crystal; symmetry; theory; wire-grid PER at 365 nm [dB]; wire-grid transmittance T at λ = 365 nm [%]
Re2C; R3m, #160; Meep, on r2SCAN; 38.9; 63
Ca5Ga2Sb6; Pbam; Meep, on r2SCAN with the gap of HSE06; 44.7; 61